Calculated properties

At the r2SCAN level, oxygen vacancy near the interface of (0001)-oriented GaN with Al2O3 (2.7 Å into the amorphous Al2O3 from interface 1, the Ga face, (0001), of GaN against Al2O3, total charge 0, reaction: the O vacancy + H2 → 2 H on its cations) (remark: one path at one site in one model; the reactants have a lower arrangement; only H's modes are counted, with one too many at the saddle; not checked against measurements) shows a forward-barrier shift from zero-point motion with hydrogen of -0.048 eV, a zero-point correction to the forward migration or reaction barrier for ²H of -0.034 eV, a change in reverse barrier height due to zero-point energy, H case of -0.081 eV, a ΔE_ZPE,rev (D) of -0.057 eV, a ZPE correction to the reaction energy (H) of 0.033 eV and a ZPE(final state) − ZPE(initial state), D isotope of 0.023 eV.